Calculated properties

crystal  space group  case  method  result
cubic FeRh₂Cu  Fm3̄m, #225  -  DFT (r2SCAN)  B0 212 GPa
orthorhombic Ca₃HfZn₁₀  Immm, #71  V_Hf×  DFT (r2SCAN)  vacancy-induced Δμ_tot 0.00 Bohr magnetons
scheelite-type ScVO₄  I4₁/a, #88  ion: H, by: interstitial, directions: 1  HSE06 (on a learned potential's structures, which DFT didn't relax again where its forces were small, with any size correction from that potential's own relaxations, and in HSE06's lattice)  Em (H_i, lowest-barrier path, HSE06) 0.49 eV
triclinic Bi₂B₃Br₃  P1, #1  spin-paired calculation  r2SCAN+rVV10  formation energy from the elements -0.38 eV/atom
orthorhombic As₆O₄Se₅  Pmn2₁, #31  -  r2SCAN+rVV10  formation energy from the elements -0.60 eV/atom
Ti5AlGeSi8  P-1  (001) surface  RPBE  O adsorption energy (RPBE) -1.03 eV; ΔE_NH₂* (RPBE) -0.68 eV; ΔE(*O) − ΔE(*NH₂) (GGA-RPBE) -0.35 eV
BiSb2O6  C2/c  -  hybrid DFT (HSE06)  calculated Eg^dir 3.67 eV
cubic K₇BaW₈O₂₄  Pm3̄m, #221  -  DFT (r2SCAN)  cell volume per atom 12.2 Å³/atom